How well do first-principles methods describe Na3Li2AlSi2O8 (Cmce)?

Density: calculated: r2SCAN 2.68 g/cm³ | expt.: 2.666 g/cm³ (orthorhombic, powder, X-ray density)